| formula | space group | case | theory | remark | result |
|---|---|---|---|---|---|
| Ru self-diffusion along the Σ7 (21-30)[0001] symmetric tilt grain boundary in hcp Ru | - | - | PBEsol | the same calculation in r2SCAN missed its lab check | Q = E_f + Em along [0001] (E_f = 0 if no defect must form) 2.29 eV; Q = E_f + Em along [45̄10] (E_f = 0 if no defect must form) 3.41 eV |
| baddeleyite-type HfO₂ | - | magnesium at the hafnium position complexed with interstitial hydrogen (Mg_Hf–Hᵢ), charge 0, spin 1/2, about C1 symmetry, nucleus: H with 1 O at 0.99 Å, 1 Mg at 2.09 Å and 1 Hf at 2.48 Å, part of the defect, 2.93 Å from the atom with the most spin | r2SCAN on HSE06 geometries | this charge is never the stable one | isotropic component of the ¹H hyperfine tensor -0.59 MHz; ¹H dipolar hyperfine coupling T (A∥ = a_iso + 2T) 2.19 MHz; net spin within the atom's Voronoi cell 0.000 electrons |
| In-Ga-Zn oxide (amorphous, 1:3:2 metal atomic ratio) | - | Ga atom (bonded to 4 O; 3.72 Å from the defect) at an O vacancy holding one H (charge -1; as H on metal; the missing O was bonded to 2 In and 1 Ga; nearest metals Ga at 1.8 Å, In at 1.8 Å, In at 2.0 Å, Ga at 3.2 Å and Ga at 3.2 Å) | r2SCAN | not checked against measurements; a learned potential made the glass; it may ionize in a larger cell; metals trap two of the electrons, and in HSE06 such forms are almost never as stable as charge +1; without the cell's charged background, about 0.2 eV higher per unit of positive charge; with the core hole its sign may differ | Ga 1s XPS binding energy shift (initial-state approximation) referenced to the mean of all Ga sites in the defect-free film -0.04 eV; defect-induced initial-state shift in the Ga 1s binding energy of the same atom 0.05 eV |
| rs-Al₀.₆₇Sc₀.₃₃N with 18.8% Ge and 6.25% charge-compensating vacancies on the cation sites | - | fully relaxed Al₂₀Sc₁₆Ge₉N₄₈ supercell, one special quasi-random structure | r2SCAN+rVV10 | - | cell volume divided by the number of cation sites 19.24 Å³ |
| vapor-phase ligand metathesis of SnCl₄ with SiH₂I₂ giving SnCl₃I and SiH₂ClI | - | - | PW6B95-D3(BJ)//ωB97X-D3(BJ) | not checked against measurements | enthalpy of activation at 298 K (singlet pathway, from separated reactants) 85.9 kJ mol⁻¹ |
| Ga₂O₃ with an amorphous structure | - | Ga atom (bonded to 4 O at 1.81 to 1.86 Å), quenched structure 3, no defects | HSE06 on r2SCAN geometries | such values missed their lab check; a learned potential made the glass; the sign means little, as η is near 1 | C_Q (e²qQ/h) of ⁷¹Ga 17.9 MHz |
| cubic CdS | F4̄3m, no. 216 | tin at the cadmium position (SnCd) | DD-RSH-CAM | a charge may not be stable | trap level Et − Ev (2+/+) 1.92 eV; trap depth Ec − Et (2+/+) 0.76 eV; trap level Et − Ev (+/0) 1.99 eV; trap depth Ec − Et (+/0) 0.69 eV |
| In-Ga-Zn oxide (amorphous, 2:1:2 metal atomic ratio) | - | Ga atom (bonded to 5 O; 3.25 Å from the defect) at an O vacancy holding one H (charge +1; as H on metal; the missing O was bonded to 1 In and 2 Ga; nearest metals Ga at 2.1 Å, Ga at 2.4 Å, In at 2.7 Å, Zn at 3.2 Å and Zn at 3.2 Å) | r2SCAN | such values missed their lab check; a learned potential made the glass | C_Q (e²qQ/h) of ⁷¹Ga -28.1 MHz; EFG asymmetry parameter η 0.28 |